compound; case; method; remark; maximum cross-section σ_max of the 1st of 2 O K-edge absorption peaks [Mb]; maximum cross-section σ_max of O K-edge absorption peak 2 of 2 [Mb]
a-InGaZnO4 at a low density of 4.75 g/cm³; O atom (neighbours Ga at 1.84 Å (which has 4 O), Ga at 1.88 Å (4 O), In at 2.25 Å (4 O)), defect-free, quenched sample 3, 1 eV broadening, energy scale calibrated to ZnO's measured peak; r2SCAN with a full core hole; "not checked against measurements; a learned potential made the glass"; 1.26; 0.92